DFT results

Formula & System & Method & Remark & Result \\
\hline
a free-standing (001) film of 6 cation layers cut from monoclinic (P21/c) Hf0.5Zr0.5O2 & Hf and Zr in alternate planes, 2×1 cell, bare, doped with 1 Y for Hf and 1 interstitial H per 53 Å² cell, dopants in the middle layers & PBEsol on r2SCAN+rVV10 geometries & not checked against measurements & Y solution energy with bixbyite Y$_{2}$O$_{3}$ and H$_{2}$O as sources and monoclinic HfO$_{2}$ as sink 0.017 eV per Y \\
slab model of the orthorhombic Pca21 ZrO$_{2}$ (100) surface (free-standing, 6 cation layers) & polar axis c, 1×2 cell, bare, doped with 1 Y for Zr and 1 interstitial H per 51 Å² cell, dopants in the outermost cation layer & r2SCAN+rVV10 & not checked against measurements; the doped film is only metastable & Y solution energy with bixbyite Y$_{2}$O$_{3}$ and H$_{2}$O as sources and monoclinic ZrO$_{2}$ as sink -1.362 eV per Y; E$_{vac}$ offset change vs. undoped film (dopant-side face − far face) -1.12 eV \\